Pb₃LaTa₃O₁₂ in R3m, ε = +2% along [0001], all other strain components zero / DFT (PBEsol) / mean nearest-neighbor separation: 2.070 angstrom / distance from lead to the closest atom in its first coordination shell: 2.440 angstrom / distance from Pb to its farthest first-shell neighbor: 3.067 angstrom